First-principles data

According to rigid-ion Morse (force field), ilmenite-type ZnGeO3 (R-3) (-1.5% biaxial strain in the (11-20) plane) has a strain energy E_s of 5.289 meV per atom and a mean biaxial stress (tension positive) of -5.963 GPa.
At the r2SCAN+rVV10 level, delafossite copper aluminum oxide (R3̄m) (+2% biaxial strain in the (10-10) plane) shows a strain energy E_s of 11.91 meV per atom and a mean biaxial stress (tension positive) of 9.352 GPa.